Simulation summary

crystal  case  functional  activation barrier relative to the adsorbed reactant [eV]  transition-state energy referenced to the vapor-phase reactant [eV]  change in apparent activation energy relative to the clean surface, both measured from the gas phase [eV]
the reaction Rh(acac)(CO)2* → Rh(CO)2* + acac* on Rh(211) precovered with 11.2 H per nm²  1.78 nm² cell, acac: acetylacetonate  RPBE//rev-vdW-DF2  0.40  0.06  1.35